| Crystal | System | Theory | Remark | Result |
|---|---|---|---|---|
| non-crystalline In–Ga–Zn oxide with [In]:[Ga]:[Zn] = 5:1:6 | Zn atom (bonded to 5 O at 2.00 to 2.17 Å), non-defective cell, melt-quench realization 5 | HSE06 on r2SCAN geometries | such values missed their lab check; a learned potential made the glass; the sign means little, as η is near 1 | ⁶⁷Zn NMR quadrupolar coupling parameter C_Q 21.1 MHz |
| amorphous indium zinc oxide with an atomic In:Zn ratio of 2:1 | Zn atom (bonded to 3 O; 3.98 Å from the defect) at interstitial H (charge -1; as H on metal; nearest metals In at 1.7 Å, Zn at 1.8 Å, In at 2.1 Å, In at 3.3 Å and In at 3.4 Å) | HSE06 on r2SCAN geometries | such values missed their lab check; a learned potential made the glass; usually not the lowest form at this charge | ⁶⁷Zn NMR quadrupolar coupling parameter C_Q 51.4 MHz |
| amorphous indium zinc oxide with an atomic In:Zn ratio of 1:5 | Zn atom (bonded to 4 O at 1.93 to 2.01 Å) (the lower in coupling of 2 such), non-defective cell, melt-quench realization 4 | HSE06 on r2SCAN geometries | such values missed their lab check; a learned potential made the glass | ⁶⁷Zn NMR quadrupolar coupling parameter C_Q -11.3 MHz |
| amorphous gallium zinc oxide with an atomic Ga:Zn ratio of 1:2 | Zn atom (bonded to 4 O; to 3 O without the defect; 2.45 Å from the defect) at interstitial H (charge -1; as a hydroxyl; nearest metals Zn at 2.4 Å, Zn at 2.5 Å, Zn at 2.6 Å, Zn at 2.6 Å and Ga at 3.2 Å) | LAK on r2SCAN geometries | such values missed their lab check; a learned potential made the glass; metals trap two of the electrons, and in HSE06 such forms are almost never as stable as charge +1; includes a lasting rearrangement of the glass; the sign means little, as η is near 1 | ⁶⁷Zn NMR quadrupolar coupling parameter C_Q 24.5 MHz |
| amorphous In-Ga-Zn oxide (In:Ga:Zn = 2:1:3) | Zn atom (bonded to 4 O; 3.75 Å from the defect) at interstitial H (charge +1; as a hydroxyl; nearest metals Zn at 2.3 Å, Zn at 2.5 Å, Zn at 2.5 Å, Zn at 2.6 Å and Ga at 2.8 Å) | DFT (r2SCAN) | such values missed their lab check; a learned potential made the glass | ⁶⁷Zn NMR quadrupolar coupling parameter C_Q -18.3 MHz; electric field gradient asymmetry parameter 0.61 |
| amorphous gallium zinc oxide with an atomic Ga:Zn ratio of 1:5 | Zn atom (bonded to 4 O; 3.52 Å from the defect) at an O vacancy holding one H (charge +1; as H on metal; the missing O was bonded to 1 Ga and 2 Zn; nearest metals Zn at 1.7 Å, Zn at 1.8 Å, Ga at 2.9 Å, Zn at 3.0 Å and Zn at 3.5 Å) | HSE06 on r2SCAN geometries | such values missed their lab check; a learned potential made the glass; the sign means little, as η is near 1 | ⁶⁷Zn NMR quadrupolar coupling parameter C_Q -17.6 MHz |
| amorphous In-Ga-Zn oxide (In:Ga:Zn = 1:3:6) | Zn atom (neighbours O at 1.90, 1.91, 2.05 and 2.09 Å; nearest metal Zn at 2.88 Å; 2.42 Å from the defect) at interstitial H (charge +1; as a hydroxyl; nearest metals Zn at 2.3 Å, Zn at 2.4 Å, Zn at 2.8 Å, Zn at 2.9 Å and In at 2.9 Å) | DFT (r2SCAN) | such values missed their lab check; a learned potential made the glass | ⁶⁷Zn NMR quadrupolar coupling parameter C_Q -20.1 MHz; electric field gradient asymmetry parameter 0.68 |
| non-crystalline In–Ga–Zn oxide with [In]:[Ga]:[Zn] = 10:1:1 | Zn atom (bonded to 4 O; 3.68 Å from the defect) at an O vacancy holding one H (charge +1; as H on metal; the missing O was bonded to 4 In; nearest metals In at 2.1 Å, In at 2.1 Å, In at 2.5 Å, In at 2.9 Å and Zn at 3.7 Å) | HSE06 on r2SCAN geometries | such values missed their lab check; a learned potential made the glass | ⁶⁷Zn NMR quadrupolar coupling parameter C_Q -17.0 MHz |
| amorphous indium zinc oxide with an atomic In:Zn ratio of 1:2 | Zn atom (bonded to 4 O; 2.97 Å from the defect) at interstitial H (charge +1; as a hydroxyl; nearest metals Zn at 2.4 Å, Zn at 2.5 Å, In at 2.7 Å, In at 2.7 Å and Zn at 3.0 Å) | LAK on r2SCAN geometries | such values missed their lab check; a learned potential made the glass; the sign means little, as η is near 1 | ⁶⁷Zn NMR quadrupolar coupling parameter C_Q -22.2 MHz |
| amorphous indium zinc oxide with an atomic In:Zn ratio of 1:1 | Zn atom (bonded to 4 O; 3.64 Å from the defect) at an O vacancy holding one H (charge -1; as H on metal; the missing O was bonded to 1 In and 2 Zn; nearest metals Zn at 1.7 Å, Zn at 1.9 Å, In at 2.1 Å, Zn at 3.3 Å and Zn at 3.5 Å) | DFT (r2SCAN) | such values missed their lab check; a learned potential made the glass; it may ionize in a larger cell; metals trap two of the electrons, and in HSE06 such forms are almost never as stable as charge +1; the sign means little, as η is near 1 | ⁶⁷Zn NMR quadrupolar coupling parameter C_Q -20.3 MHz; electric field gradient asymmetry parameter 0.94 |
| amorphous indium zinc oxide with an atomic In:Zn ratio of 5:1 | Zn atom (bonded to 4 O; 2.70 Å from the defect) at an O vacancy holding one H (charge +1; as H on metal; the missing O was bonded to 2 In and 2 Zn; nearest metals Zn at 1.9 Å, In at 2.2 Å, In at 2.3 Å, Zn at 2.7 Å and In at 3.8 Å) | HSE06 on r2SCAN geometries | such values missed their lab check; a learned potential made the glass | ⁶⁷Zn NMR quadrupolar coupling parameter C_Q 36.2 MHz |
| amorphous gallium zinc oxide with an atomic Ga:Zn ratio of 5:1 | Zn atom (bonded to 5 O; to 6 O without the defect; 2.72 Å from the defect) at interstitial H (charge -1; as a hydroxyl; nearest metals Ga at 2.4 Å, Ga at 2.6 Å, Zn at 2.7 Å, Ga at 3.0 Å and Ga at 3.2 Å) | HSE06 on r2SCAN geometries | such values missed their lab check; a learned potential made the glass; metals trap two of the electrons; includes a lasting rearrangement of the glass | ⁶⁷Zn NMR quadrupolar coupling parameter C_Q 20.1 MHz |
| amorphous Ga-Zn oxide (Ga:Zn = 2:1) | Zn atom (bonded to 4 O at 1.90 to 2.03 Å), defect-free, quenched sample 7 | DFT (r2SCAN) | such values missed their lab check; a learned potential made the glass | ⁶⁷Zn NMR quadrupolar coupling parameter C_Q 24.5 MHz; electric field gradient asymmetry parameter 0.66 |
| amorphous indium zinc oxide with an atomic In:Zn ratio of 1:3 | Zn atom (bonded to 4 O and 1 H; to 4 O without the defect; 1.81 Å from the defect) at an O vacancy holding two H (charge 0; as two H on metals; the missing O was bonded to 1 In and 3 Zn; nearest metals In at 2.0 Å, Zn at 2.1 Å, Zn at 2.1 Å, Zn at 2.3 Å and In at 3.3 Å) | DFT (r2SCAN) | such values missed their lab check; a learned potential made the glass | ⁶⁷Zn NMR quadrupolar coupling parameter C_Q 30.3 MHz; electric field gradient asymmetry parameter 0.58 |
| InGaZnO₄ in a low-density amorphous state at 5.24 g/cm³ | Zn atom (neighbours O at 1.93 and 1.96 Å; H at 1.62 Å; nearest metal Ga at 2.65 Å; 1.59 Å from the defect) at an O vacancy with one H 2.4 Å away (charge -1; as H on metal; the missing O was bonded to 1 Ga and 2 Zn; the metals nearest to the vacant site are Zn at 1.5 Å, Ga at 1.6 Å, Zn at 1.6 Å, Zn at 3.5 Å and Ga at 3.6 Å) | DFT (r2SCAN) | such values missed their lab check; a learned potential made the glass; metals trap two of the electrons, and in HSE06 such forms are almost never as stable as charge +1 | ⁶⁷Zn NMR quadrupolar coupling parameter C_Q 16.9 MHz; electric field gradient asymmetry parameter 0.70 |
| non-crystalline In–Ga–Zn oxide with [In]:[Ga]:[Zn] = 3:2:1 | Zn atom (bonded to 5 O at 1.89 to 2.48 Å), non-defective cell, melt-quench realization 8 | DFT (r2SCAN) | such values missed their lab check; a learned potential made the glass | ⁶⁷Zn NMR quadrupolar coupling parameter C_Q -33.1 MHz; electric field gradient asymmetry parameter 0.51 |
| non-crystalline In–Ga–Zn oxide with [In]:[Ga]:[Zn] = 1:3:2 | Zn atom (bonded to 4 O; 2.43 Å from the defect) at interstitial H (charge -1; as a hydroxyl; nearest metals Zn at 2.4 Å, Ga at 2.4 Å, In at 2.7 Å, Zn at 2.8 Å and Zn at 2.8 Å) | HSE06 on r2SCAN geometries | such values missed their lab check; a learned potential made the glass; metals trap two of the electrons, and in HSE06 such forms are almost never as stable as charge +1 | ⁶⁷Zn NMR quadrupolar coupling parameter C_Q -29.9 MHz |
| non-crystalline In–Ga–Zn oxide with [In]:[Ga]:[Zn] = 2:1:1 | Zn atom (bonded to 4 O; to 5 O without the defect; 1.88 Å from the defect) at an O vacancy (charge +2; the missing O was bonded to 2 Ga and 1 Zn; nearest metals Ga at 1.8 Å, Zn at 1.9 Å, Ga at 2.7 Å, Ga at 2.7 Å and Ga at 3.4 Å) | DFT (r2SCAN) | such values missed their lab check; a learned potential made the glass; the sign means little, as η is near 1 | ⁶⁷Zn NMR quadrupolar coupling parameter C_Q 42.3 MHz; electric field gradient asymmetry parameter 0.92 |
| non-crystalline In–Ga–Zn oxide with [In]:[Ga]:[Zn] = 1:1:2 | Zn atom (bonded to 4 O; 2.44 Å from the defect) at interstitial H (charge +1; as a hydroxyl; nearest metals Zn at 2.4 Å, Zn at 2.6 Å, Ga at 2.6 Å, In at 2.8 Å and Ga at 2.8 Å) | LAK on r2SCAN geometries | such values missed their lab check; a learned potential made the glass | ⁶⁷Zn NMR quadrupolar coupling parameter C_Q 18.4 MHz |
| amorphous gallium zinc oxide with an atomic Ga:Zn ratio of 1:1 | Zn atom (bonded to 4 O; 3.82 Å from the defect) at an O vacancy holding one H (charge -1; as H on metal; the missing O was bonded to 2 Ga and 1 Zn; nearest metals Zn at 1.7 Å, Ga at 1.7 Å, Ga at 2.1 Å, Zn at 3.4 Å and Ga at 3.5 Å) | LAK on r2SCAN geometries | such values missed their lab check; a learned potential made the glass; metals trap two of the electrons | ⁶⁷Zn NMR quadrupolar coupling parameter C_Q 27.2 MHz |
| non-crystalline In–Ga–Zn oxide with [In]:[Ga]:[Zn] = 2:1:2 | Zn atom (bonded to 4 O at 1.93 to 2.29 Å), non-defective cell, melt-quench realization 7 | DFT (r2SCAN) | such values missed their lab check; a learned potential made the glass | ⁶⁷Zn NMR quadrupolar coupling parameter C_Q 35.0 MHz; electric field gradient asymmetry parameter 0.65 |
| non-crystalline In–Ga–Zn oxide with [In]:[Ga]:[Zn] = 1:4:1 | Zn atom (bonded to 5 O; 3.68 Å from the defect) at an O vacancy holding one H (charge -1; as H on metal; the missing O was bonded to 3 Ga and 1 Zn; nearest metals Ga at 1.5 Å, Ga at 1.8 Å, Zn at 2.2 Å, Ga at 2.4 Å and Zn at 3.4 Å) | HSE06 on r2SCAN geometries | such values missed their lab check; a learned potential made the glass; it may ionize in a larger cell; metals trap two of the electrons, and in HSE06 such forms are almost never as stable as charge +1 | ⁶⁷Zn NMR quadrupolar coupling parameter C_Q 18.8 MHz |
| non-crystalline In–Ga–Zn oxide with [In]:[Ga]:[Zn] = 2:3:1 | Zn atom (bonded to 5 O; to 4 O without the defect; 2.34 Å from the defect) at interstitial H (charge -1; as a hydroxyl; nearest metals Zn at 2.3 Å, Zn at 2.4 Å, In at 2.6 Å, Ga at 2.6 Å and Ga at 2.7 Å) | HSE06 on r2SCAN geometries | such values missed their lab check; a learned potential made the glass; metals trap two of the electrons, and in HSE06 such forms are almost never as stable as charge +1; includes a lasting rearrangement of the glass | ⁶⁷Zn NMR quadrupolar coupling parameter C_Q -9.1 MHz |
| non-crystalline In–Ga–Zn oxide with [In]:[Ga]:[Zn] = 3:1:1 | Zn atom (bonded to 4 O; 3.05 Å from the defect) at an O vacancy (charge +2; the missing O was bonded to 3 In; nearest metals In at 2.4 Å, In at 2.5 Å, In at 3.0 Å, Zn at 3.1 Å and In at 3.2 Å) | DFT (r2SCAN) | such values missed their lab check; a learned potential made the glass | ⁶⁷Zn NMR quadrupolar coupling parameter C_Q -27.1 MHz; electric field gradient asymmetry parameter 0.72 |